First-principles data

At the DFT (PBEsol) level, KCs$_5$S$_6$ (Amm2) shows an energy of mixing from KS and CsS in the P-62m structure of 1.51 meV/atom.